DFT results

| formula | symmetry | system | functional | remark | result |
|---|---|---|---|---|---|
| the reaction Hf(CH2)(CH3)Cp2* → Hf(CH3)Cp2* + CH2* on Si-terminated HfSi(210) (axes b < c < a) | - | - | rev-vdW-DF2 | - | r(Hf···C) of the scissile bond in the transition structure 3.36 Å; magnitude of the imaginary vibrational wavenumber at the saddle point, slab kept rigid 28 cm-1; total net Bader charge of the adsorbed species in the TS geometry -0.90 e; zero-point vibrational energy correction to the forward reaction barrier -0.06 eV |
| AlSc | Pm-3m | vacancy-mediated migration of Zr, on Sc's site, paired with a vacancy of Sc | RPBE on r²SCAN geometries | not checked against measurements | E_b(solute–vacancy), with E_b > 0 for attraction 0.07 eV |
| ruthenium monosilicide | Pm-3m | in uniaxial strain normal to (111), lateral lattice held | DFT (PBEsol) | past the first instability in r2SCAN | Cauchy stress at 27% tensile strain 34.9 GPa; Cauchy stress at 30% tensile strain 35.2 GPa; Cauchy stress at 33% tensile strain 35.4 GPa; Cauchy stress at 36% tensile strain 35.6 GPa; Cauchy stress at 39% tensile strain 35.7 GPa; Cauchy stress at 42% tensile strain 35.8 GPa |
| clean GaAs(110) surface | - | C atom (bonded to 3 H and C; one of 3 alike) of intact adsorbed GaEt3, coverage 0.74 per nm² | HSE06 ΔSCF on r²SCAN+rVV10 geometries | its lab check passed, but had no case like this; at best metastable, as a reacted form is lower | BE(C 1s) relative to E_vac of the surface prior to adsorption (single-line experimental calibration) 289.10 eV |
| bilayer of GaSe-type GaInS2 (S-Ga-In-S from the bottom) on GaSe-type GaInS2 (S-In-Ga-S from the bottom) sliding from AbbA BccB to AbbA CaaC stacking | - | sites lettered from the bottom, anions in capitals | rev-vdW-DF2 | not checked against measurements; this method probably binds layers somewhat too strongly | E_b 15.67 meV Å⁻²; barrier to relative in-plane translation of the layers 17.10 meV per unit cell; area-normalised energy barrier to interlayer sliding 1.416 meV Å⁻² |
| Al dangling bond (backed by three N) with added OH near the interface of Si3N4 on the polar faces of Al0.25Ga0.75N | - | 0.7 Å into the Al0.25Ga0.75N from interface 1, the metal face, (0001), of Al0.25Ga0.75N against Si3N4 | HSE06 hybrid DFT | one site in one model; the site was built around H, so may be tight; a lower structure may be missing; its depth differs with its charge; not checked against measurements | passivation reaction energy (negative if exothermic) exchanging atoms with O2 molecules and H2 molecules at a Fermi level at mid-gap of Al0.25Ga0.75N -3.64 eV; ΔE_pass for H2O → 1/2 H2 passivation (exothermic < 0), E_F at midgap of Al0.25Ga0.75N -1.02 eV |
| the gas-phase dissociative electron attachment e⁻ + ZrCl3(hmds) → ZrCl2(hmds) + Cl⁻ | - | hmds: bis(trimethylsilyl)amido | ωB97M-V//ωB97X-D3(BJ) | not checked against measurements | reaction threshold energy from thermochemistry at 0 K 1.38 eV |
| bare tetragonal SrTiO3(001), TiO2-ended | - | ordered monolayer of the alcohol C10H5F17O (R-OH → RO* + H*, R = 1H,1H,2H,2H-perfluorodecyl, H* on a surface anion), 3.3 molecules per nm², 1 per cell | rev-vdW-DF2 | this kind of calculation missed its lab check | adlayer thickness from the outermost atom of the uncoated surface to that of the adsorbates, disregarding hydrogen 12.6 Å |
| TiO2(101) (anatase), bare | - | reaction SiH2Cl2 → SiH2Cl* + Cl* (dissociative adsorption), 1.16 nm² cell | rev-vdW-DF2//r²SCAN+rVV10 | not checked against measurements; other bonds change too | E_rxn of the product vs. separated reactants -1.18 eV |
| titanium disilicide | Cmcm | Cd incorporated on the Ti sublattice, rich limits set by the pure elements or spontaneous vacancies, ignoring other compounds | optB86b-vdW on r²SCAN geometries | not checked against measurements | solution energy of Cd under Ti-rich conditions, relative to bulk Cd 5.09 eV; solution energy of Cd under Si-rich conditions, relative to bulk Cd 3.40 eV |
| monoclinic hafnium(IV) oxide | - | Y incorporated on the Hf sublattice neighboring H at an interstitial site, charge -1, spin 1/2, about C1 symmetry, nucleus: Hf with 7 O at 2.07 to 2.25 Å, 3.19 Å from the atom with the most spin | DD-PBE0 on HSE06 geometries | this charge is never the stable one | net spin within the atom's Voronoi cell 0.163 electrons |
| layered hexagonal Al0.75Sc0.25N co-doped with 8.33 cat% Mg and 8.33 cat% Hf, held flat | - | stress-free, one quasi-random Al28Sc12Hf4Mg4N48 cell | r2SCAN meta-GGA | not checked against measurements | energy above the wurtzite phase 57.5 meV per formula unit |